First-principles data

Cu2ZnSiSeS3 in Cm, No. 8
functional: r2SCAN
average on-site force constant of Cu: 69 N/m
average on-site force constant of Zn: 96 N/m
average on-site force constant of Si: 260 N/m
average on-site force constant of Se: 162 N/m
average on-site force constant of S: 172 N/m